First-principles data

When Y4PdZn2Al [R-3m] is calculated with r2SCAN, the palladium electric field gradient (Vzz) is 2.26 ×10²¹ V/m², the asymmetry parameter of the electric field gradient at Pd is 0.00, the modulus of the palladium nuclear quadrupole coupling e²Qq/h is 36.0 MHz, the highest pure quadrupole resonance frequency of palladium is 10.8 MHz, the zinc electric field gradient (Vzz) is 0.38 ×10²¹ V/m² and the asymmetry parameter of the electric field gradient at Zn is 0.00.
When FrNaPo [P4/nmm] is calculated with r2SCAN+rVV10, the francium electric field gradient (Vzz) is 2.97 ×10²¹ V/m², the asymmetry parameter of the electric field gradient at Fr is 0.00, the sodium electric field gradient (Vzz) is 0.29 ×10²¹ V/m², the asymmetry parameter of the electric field gradient at Na is 0.00, the modulus of the sodium nuclear quadrupole coupling e²Qq/h is 0.738 MHz and the highest pure quadrupole resonance frequency of sodium is 0.369 MHz.